First-principles data

Within r2SCAN+rVV10, KMn4AsTe3 [Cmcm] is found to have a maximum on-site magnetic moment of 4.04 μB, a J<sub>s</sub> of 0.00 T and a FM stabilisation energy against the most favourable competing order of -392.5 meV per magnetic atom.